Crystal & Symmetry & System & Functional & Remark & Result \\
\hline
Al4BAs4Sb & R3m & - & PET-MAD-S 1.6 (machine-learned potential) & - & cell volume per atom 22.3 Å3/atom \\
C10H18Br2N4Se2Sn & P-1 & - & r2SCAN+D3(BJ) & - & calculated lowest direct band-gap energy E_dir 3.736 eV \\
Ba2LaO6Ta & R-3 & - & HSE06 & - & cell length a 6.137 angstrom; length of lattice vector c 14.79 angstrom; calculated density 7.132 g/cc; average distance from each atom to its closest neighbor 2.179 angstrom \\
CoAg2AuIn2 & P3m1 & - & PBEsol & - & density of states within about 0.2 eV of the Fermi energy 0.662 states/eV per atom; spin polarization near EF -55.41 %; maximum local spin moment 1.013 μ_B \\
wolframite-type O4WZn & - & cell parameters taken from MnWO4 & HSEsol & - & calculated lowest direct band-gap energy E_dir 4.304 eV \\
CaLaSSe & P4mm & - & HSE06 & - & cell volume per atom 25.8 Å3/atom \\
CdCoLa2Mg & P4/mmm & - & MACE-MPA-0 (machine-learned potential) & - & ΔHf -0.17 eV atom⁻¹ \\
MgHfTiAg & P4mm & - & PBEsol & - & frequency of the lowest Γ-point optical mode (negative values denote imaginary frequencies) 97.04 1/cm; reflectance R at λ = 589 nm 60.52 %; 589 nm refractive index 3.018; optical extinction coefficient at a wavelength of 589 nm 3.800; 193 nm refractive index 0.917; optical extinction coefficient at a wavelength of 193 nm 2.045 \\
Cl3In & - & two-dimensional crystal & r2SCAN & - & electron affinity 3.96 eV \\
Sc2CI2 & P-3m1 & -1.5% biaxial strain in the (0001) plane, other dimensions held & r2SCAN+rVV10 & doubtful: the gap is so narrow that the bands may be crossed or inverted & calculated lowest direct band-gap energy E_dir 1.298 eV \\
BaMoSe3 & P63/mmc & - & PBEsol & - & cell volume per atom 24.8 Å3/atom \\
MoTe4W & Amm2 & - & HSE06 & - & calculated lowest direct band-gap energy E_dir 1.444 eV \\